Au5 cluster on freestanding monolayer MoS2 with one in 16 top S atoms missing (most stable cluster geometry obtained, surface reaction not included) was studied in PBEsol (remark: the same calculation in r2SCAN+rVV10 missed its lab check; each separated part has a vacancy of its own), where its E_b/n relative to isolated adatoms (positive = attractive) equals -0.42 eV, its single-atom removal energy, referenced to an isolated adatom on the surface equals -0.18 eV and its E_3 + E_2 − E_N (adsorbed clusters, N the total number of atoms) equals -0.02 eV. Within HSE06+D3(BJ)//r2SCAN+rVV10, a 2-atom Mn cluster on monolayer h-BN (lowest form found, unreacted with the surface) (remark: the same calculation in r2SCAN+rVV10 missed its lab check) is found to have an E_b/n relative to isolated adatoms (positive = attractive) of -0.15 eV, a single-atom removal energy, referenced to an isolated adatom on the surface of -0.31 eV and an E_b/n relative to isolated gas-phase atoms (positive = bound) of 0.16 eV. Within rev-vdW-DF2, a 3-atom Mo cluster on the bare MgO(100) surface (most stable cluster geometry obtained, surface reaction not included) (remark: the same calculation in r2SCAN+rVV10 missed its lab check) is found to have an E_b/n relative to isolated adatoms (positive = attractive) of 2.59 eV, a single-atom removal energy, referenced to an isolated adatom on the surface of 3.22 eV, an E/atom above the bulk metal of 3.58 eV and an E_b/n relative to isolated gas-phase atoms (positive = bound) of 3.18 eV. Within RPBE, a 3-atom Au cluster on Mo(110) (lowest form found, unreacted with the surface) (remark: the same calculation in r2SCAN+rVV10 missed its lab check) is found to have an E_b/n relative to isolated adatoms (positive = attractive) of -0.04 eV, a single-atom removal energy, referenced to an isolated adatom on the surface of -0.09 eV, an E/atom above the bulk metal of -0.65 eV and an E_b/n relative to isolated gas-phase atoms (positive = bound) of 3.11 eV. a 2-atom Bi cluster on Ru(0001) (lowest form found, unreacted with the surface) was studied in PBEsol (remark: the same calculation in r2SCAN+rVV10 missed its lab check), where its E_b/n relative to isolated adatoms (positive = attractive) equals 0.06 eV, its single-atom removal energy, referenced to an isolated adatom on the surface equals 0.11 eV and its E_b/n relative to isolated gas-phase atoms (positive = bound) equals 4.63 eV. Within r2SCAN+rVV10, Ir_n (n = 5) on an α-cristobalite SiO2(101) slab carrying 4.9 surface NH2 groups/nm² (most stable cluster geometry obtained, surface reaction not included) (remark: this method missed its lab check; may include a change of the surface itself; rests on an intact structure that is metastable against reacting with the surface; the surface is metastable, as it has a lower form) is found to have an E_b/n relative to isolated adatoms (positive = attractive) of 1.28 eV, a single-atom removal energy, referenced to an isolated adatom on the surface of 1.94 eV, an E/atom above the bulk metal of 3.26 eV, an E_b/n relative to isolated gas-phase atoms (positive = bound) of 4.32 eV and an E_3 + E_2 − E_N (adsorbed clusters, N the total number of atoms) of 2.97 eV. Within RPBE, molybdenum cluster (n = 3) on a bare theta-phase TaN(0001) substrate with an tantalum-terminated surface (most stable cluster geometry obtained, surface reaction not included) (remark: the same calculation in r2SCAN+rVV10 missed its lab check) is found to have an E_b/n relative to isolated adatoms (positive = attractive) of 0.31 eV, a single-atom removal energy, referenced to an isolated adatom on the surface of 0.22 eV, an E/atom above the bulk metal of 0.58 eV and an E_b/n relative to isolated gas-phase atoms (positive = bound) of 5.07 eV. Fe_3 on clean monoclinic HfO2(-111) (most stable cluster geometry obtained, surface reaction not included) was studied in rev-vdW-DF2 (remark: the same calculation in r2SCAN+rVV10 missed its lab check; rests on an intact structure that is metastable against reacting with the surface), where its E_b/n relative to isolated adatoms (positive = attractive) equals 1.18 eV and its single-atom removal energy, referenced to an isolated adatom on the surface equals 1.88 eV. Within PBEsol, a 5-atom tantalum nucleus on the surface of monolayer WS2 (most stable cluster geometry obtained, surface reaction not included) (remark: the same calculation in r2SCAN+rVV10 missed its lab check) is found to have an E_b/n relative to isolated adatoms (positive = attractive) of 3.26 eV, an E/atom above the bulk metal of 2.89 eV and an E_b/n relative to isolated gas-phase atoms (positive = bound) of 6.05 eV. bismuth cluster containing 4 atoms, supported on tantalum(110) (most stable cluster geometry obtained, surface reaction not included) was studied in PBEsol (remark: the same calculation in r2SCAN+rVV10 missed its lab check), where its E_b/n relative to isolated adatoms (positive = attractive) equals 0.08 eV, its single-atom removal energy, referenced to an isolated adatom on the surface equals 0.09 eV, its E_b/n relative to isolated gas-phase atoms (positive = bound) equals 4.50 eV and its E_2 + E_2 − E_N (adsorbed clusters, N the total number of atoms) equals 0.11 eV. a 3-atom Rh cluster on the bare α-Al2O3(0001) surface (most stable cluster geometry obtained, surface reaction not included) was studied in r2SCAN+rVV10 (remark: this method missed its lab check; the flat form isn't level), where its E_b/n relative to isolated adatoms (positive = attractive) equals 1.05 eV, its single-atom removal energy, referenced to an isolated adatom on the surface equals 1.77 eV, its E/atom above the bulk metal equals 2.63 eV and its E_b/n relative to isolated gas-phase atoms (positive = bound) equals 3.16 eV. W_2/β-Si3N4(10-10) with surface NH2 and NH densities of 4.5 and 4.5 nm⁻², respectively (most stable cluster geometry obtained, surface reaction not included) was studied in r2SCAN+rVV10 (remark: this method missed its lab check; may include a change of the surface itself; rests on an intact structure that is metastable against reacting with the surface), where its E_b/n relative to isolated adatoms (positive = attractive) equals 1.98 eV and its single-atom removal energy, referenced to an isolated adatom on the surface equals 3.95 eV.